DFT results

## C₂H₉BKN (space group P2₁/c, monoclinic)
r2SCAN+rVV10 results
calculated band gap: 4.05 eV

## BaCa₃(CO₃)₄ (space group R32, rhombohedral)
GW (G0W0@r2SCAN) results
calculated band gap: 8.16 eV

## MoP₄O₁₂ (space group C2/c, monoclinic)
HSE06 results
calculated band gap: 2.22 eV

## RbIn₂PaBr₈ (space group P2/m, monoclinic)
HSE06 results
calculated band gap: 1.62 eV